DFT results

HISS gives Sr2CuAuIn4 (space group Amm2) a calculated band gap of 0.00 eV.
PBEsol predicts that Cr2Co3 (space group I4/mmm) (at 5 GPa) has a lattice constant a of 2.427 Å, a lattice constant c of 17.23 Å, a density of 9.189 g/cm³, a mean distance to the nearest neighbour of 2.426 Å, a shortest distance from Cr to its first shell of neighbours of 2.427 Å and a longest distance from Cr to its first shell of neighbours of 2.437 Å.
MACE-MPA-0 (machine-learned potential) predicts that Pb2Sn2SeS3 (space group Cmmm) (+0.5% [001] uniaxial strain) has a volume of 26.9 Å³/atom.
LDA gives NbSi5C6 (space group P-4m2) a density of states within about 0.4 eV of the Fermi level of 0.243 states/eV per atom.
PBEsol gives Lu3MnFeSb3O14 (space group R-3m) (remark: not the ground state) a volume of 12.0 Å³/atom.
MACE-MPA-0 (machine-learned potential) predicts that Cs2KHTe2O8 (space group C2/m) has a volume of 21.3 Å³/atom.
HSE06 gives InGa5Al2P2As6 (space group Fmm2) ((001) plane strained biaxially by -4.5%, remaining dimensions unchanged) a calculated smallest direct gap of 1.893 eV.
HSE06+BSE gives beta-SnS (space group Cmcm) (+0.8% [010] uniaxial strain) a median energy of the optical transitions of 2.774 eV.